Simulation summary

According to rev-vdW-DF2, the band of the symmetric stretch of H bonded to Ge and Si (one mode per cell) at the reacting site after the step Ge2H6(g) → Ge2H5* + H* (at neighbouring atoms of two dimers in one row (bare Si and bare Si)) on clean, 2×1-reconstructed (001) face of silicon (2.4 nm² surface cell) (remark: the product may have lower forms) has a harmonic frequency ω of 906 cm^-1.
At the r²SCAN+rVV10 level, the band of the Hf-O stretch of OH bonded to Hf (the 3rd highest in wavenumber of 3 such; 2 modes per cell) at the reacting site before the step Hf-O-H* + ZrCl4 → Hf-O-ZrCl3* + HCl (earlier: HfCl4 binds at O-H and loses Cl as HCl, then H2O replaces the grafted group's Cl with OH, releasing HCl (three times)) on SiO2(101) (α-cristobalite, 4.9 single silanols/nm²) (1.6 nm² surface cell) (remark: such values missed their lab check in r2SCAN+rVV10) shows a mean harmonic wavenumber weighted by IR intensity of 546 cm^-1 and a harmonic wavenumber with deuterium substituted for hydrogen of 496 cm^-1.